DFT results

| Formula | Symmetry | Functional | Result |
|---|---|---|---|
| Y2Ni4RuGa3 | P-4m2 | r2SCAN | mean Bader basin volume (Y) 14.9 Å³; mean Bader basin volume (Ni) 15.4 Å³; mean Bader basin volume (Ru) 18.9 Å³; mean Bader basin volume (Ga) 15.8 Å³ |
| Cs2KAg3As2 | R-3m, #166 | r2SCAN+rVV10 shifted to the HSE06 gap | computed onset above band gap 0.28 eV; onset of direct absorption at 10 per μm 2.53 eV; direct absorption at 589 nm 0.00 per μm; efficiency of an ideal solar cell 0.5 μm thick by direct absorption 15.2 % |
| CaCoRuO6 | P312, #149 | r2SCAN+U | gap slope with pressure -7.2 meV/GPa; computed gap slope with log volume 0.73 eV; computed least direct gap slope with log volume 0.60 eV; log moment slope with log volume 0.66; hydrostatic bulk modulus 101 GPa |
| La4Cu2Sn5 | C2/m, #12 | r2SCAN | interband ε2 (3 eV) 13; interband ε2 (5 eV) 8.7 |
| La5Pt3 | P63/mcm | r2SCAN | wavelength (dip in reflectance) 430 nm; reflectance (dip in reflectance) 34 % |
| Hg11Ga4As4Br16 | C2/m, #12 | r2SCAN+rVV10 shifted to the HSE06 gap | computed onset above band gap 0.27 eV; onset of direct absorption at 10 per μm 2.70 eV; direct absorption at 589 nm 0.00 per μm; efficiency of an ideal solar cell 0.5 μm thick by direct absorption 14.7 % |
| K6Hg2O | Fm-3m, #225 | r2SCAN | unscreened plasma energy of free electrons 2.28 eV; lowest plasmon 2.64 eV; width of clear window above plasmon 0.21 eV; plasmonic quality −ε1/ε2 at 633 nm 2.2; sunlight absorbed by an opaque piece 46 %; daylight through a 10 nm film 86 % |
| Tl3Ca2USe6 | C2/m, #12 | r2SCAN+rVV10 | mean electron mass 5.60 m_e |